Simulation summary

Within PET-OMat-S (machine-learned potential), IrNi3SiGe (P-6m2) (remark: without LO-TO splitting) is found to have a top optical phonon of 305 cm⁻¹.
Zr6VSb2 (P-62m) was studied in DFT-PBEsol (remark: without LO-TO splitting), where its top optical phonon equals 250 cm⁻¹.
Within SevenNet-l3i5 (machine-learned potential), Nb$_4$VCu$_5$ (P4/mmm) (remark: without LO-TO splitting) is found to have a top optical phonon of 222 cm⁻¹.
Ge$_2$ZrSnO$_6$ (Pm) was studied in MACE-MPA-0 (machine-learned potential) (remark: without LO-TO splitting), where its top optical phonon equals 645 cm⁻¹.